DFT results

bismuth manganese aluminum oxide (Bi$_2$MnAlO$_6$) (space group Amm2, no. 38) | DFT (PBEsol) (remark: doubtful) | density of states within about 0.2 eV of the Fermi level 0.101 states/eV per atom | spin polarisation near the Fermi level 75.27 %
lanthanum scandium gallium oxide (La$_2$ScGaO$_6$) (space group P4/mmm, no. 123) | DFT (PBE) | hole mass (harmonic mean over directions) 0.794 m_e
ZnSiO$_3$ (space group R32, no. 155) | vdW-DF-cx | calculated band gap 3.34 eV
Rh$_2$Co$_4$Ni intermetallic (space group Imm2, no. 44), (100) biaxial strain, ε = -0.8% | DFT (PBE) | magnetic moment 1.13 μB per atom
ordered Ba$_{0.5}$Sr$_{0.5}$HfO$_3$ (space group Imm2, no. 44) | SevenNet-l3i5 (machine-learned potential) | formation energy -3.38 eV per atom
GeScInTe4 (space group I-4m2) | PET-MAD-S 1.6 (machine-learned potential) | lowest optical phonon at the zone centre (negative if imaginary) -77.45 cm⁻¹
hexagonal Mg$_2$Ni (space group P6$_2$22, no. 180), [0001] axis strained by -3%, remaining dimensions unchanged | PW91 | density of states within about 0.4 eV of the Fermi level 0.433 states/eV per atom
lead strontium tin oxide (PbSrSn$_2$O$_6$) (space group Fm$\bar{3}$m, no. 225) | PW91 | shear modulus (Hill average) 86.18 GPa | Young's modulus (Hill average) 217.2 GPa | elastic constant C11 279.8 GPa | elastic constant C12 86.13 GPa | elastic constant C44 79.73 GPa
ordered Mg$_{0.75}$Zn$_{0.25}$O (space group Pm$\bar{3}$m, no. 221) | SevenNet-0 (machine-learned potential) | formation energy -2.39 eV per atom
B$_3$P$_2$Sb (space group P3m1, no. 156) | LDA+SOC (remark: doubtful: it includes the strain energy of another functional's geometry) | formation energy -0.01 eV per atom
ordered In$_{0.6}$Al$_{0.4}$P$_{0.4}$Sb$_{0.6}$ (space group Imm2, no. 44) | PET-OMAD-S (machine-learned potential) | lowest optical phonon at the zone centre (negative if imaginary) 32.25 cm⁻¹
Ca2TiMoO6 (space group Fm-3m) | SevenNet-l3i5 (machine-learned potential) | lowest optical phonon at the zone centre (negative if imaginary) -215.9 cm⁻¹
Al$_2$Cu intermetallic (space group P$\bar{3}$m1, no. 164), (0001) biaxial strain, ε = -2% | PET-OMat-S (machine-learned potential) | lowest optical phonon at the zone centre (negative if imaginary) 73.10 cm⁻¹
rock-salt SnSb (space group Fm$\bar{3}$m, no. 225), -2% strain applied along the [111] axis | MACE-MPA-0 (machine-learned potential) | energy relative to the unstrained cell 1.154 meV/atom | uniaxial stress, positive in tension -0.611 GPa
barium lead tin oxide (BaPb$_2$Sn$_3$O$_9$) (space group P4/mmm, no. 123) | PBE0@PBE | calculated smallest direct gap 3.827 eV
K$_2$PbSnICl$_5$ (space group Pmmm, no. 47) | DFT-LDA | electron effective mass 0.21 electron masses